DFT results

Zr2CP in P63/mmc by r2SCAN => formation enthalpy -1.24 eV per atom
UTlCs2Cl6 in Pmmn, No. 59 by r²SCAN+U => depth of the other spin channel's band edge below the valence band maximum 2.58 eV, opposite-spin conduction band edge above the CBM 0.17 eV